r²SCAN run on InGaZnO4 with an amorphous structure, Ga atom (bonded to 4 O; 3.10 Å from the defect) at an O vacancy (charge +2; the missing O was bonded to 1 In, 1 Ga and 1 Zn; nearest metals Zn at 2.0 Å, Ga at 2.3 Å, In at 2.5 Å, Ga at 3.1 Å and Ga at 3.3 Å) (remark: not checked against measurements; a learned potential made the glass; without the cell's charged background, about 0.2 eV higher per unit of positive charge; with the core hole its sign may differ) finished: Ga 1s binding energy shift without final-state effects, relative to the Ga average in the defect-free film = 0.43 eV, ΔEB(Ga 1s, initial state) with respect to the same site in the defect-free cell = -0.13 eV